{"formula": "Ca4Po3Te", "sg": "Pm-3m, #221", "case": "ε_biax = +3.6% in the (001) plane, all other strains zero", "xc": "r2SCAN meta-GGA", "energy relative to the unstrained cell [meV/atom]": 23.40, "mean in-plane stress, positive in tension [GPa]": 2.739}
{"formula": "Sc3Zn2Ge", "sg": "P-3m1, #164", "xc": "PET-MAD-S 1.6 (machine-learned potential)", "energy of formation [eV per atom]": -0.58}
{"formula": "Sr2MnSO6", "sg": "Fm-3m, #225", "xc": "r2SCAN meta-GGA", "remark": "not the ground state", "lowest optical phonon at the zone centre (negative if imaginary) [cm⁻¹]": 101.8}
{"formula": "TaPt3", "sg": "P4/mmm, #123", "xc": "r2SCAN meta-GGA", "energy of formation [eV per atom]": -0.48}
{"formula": "SrZnCdF6", "sg": "P312", "case": "-1% biaxial strain in the (0001) plane", "xc": "CHGNet 0.3.0 (machine-learned potential)", "energy relative to the unstrained cell [meV/atom]": 0.738, "mean in-plane stress, positive in tension [GPa]": -0.771}
{"formula": "MgTeO4", "sg": "I-4", "xc": "HSE06 hybrid DFT", "density [g/cm³]": 2.642, "mean distance to the nearest neighbour [Å]": 1.819, "lattice constant a [Å]": 5.736, "lattice constant c [Å]": 8.249, "mean distance from the Te site to its 4 nearest neighbours [Å]": 1.796}
{"formula": "Fe2Co2Al", "sg": "R-3m, #166", "xc": "r2SCAN meta-GGA", "density of states within about 0.2 eV of the Fermi level [states/eV per atom]": 0.424, "spin polarisation near the Fermi level [%]": -27.16, "largest spin moment on one atom [μB]": 2.854}
{"formula": "β-InSe", "case": "-0.5% strain applied along the [11-20] axis", "xc": "HSE06+D3", "volume [Å³ per atom]": 30.2}
{"formula": "Ba3Au2Zn2As4", "sg": "P-3m1", "case": "+3% uniaxial strain along [1-100]", "xc": "r2SCAN+D4", "volume [Å³ per atom]": 26.4}
{"formula": "Cu2SnTe3", "sg": "Imm2, #44", "case": "ε_biax = -1.6% in the (001) plane", "xc": "HSE06 hybrid DFT", "remark": "doubtful", "theoretical band gap [eV]": 0.29}
{"formula": "Cs2PdH3Cl", "sg": "Amm2, #38", "xc": "LC-ωPBE", "bulk modulus [GPa]": 8}
{"formula": "Ga2STe2", "sg": "Imm2, #44", "xc": "PET-OMAD-S (machine-learned potential)", "bulk modulus [GPa]": 25}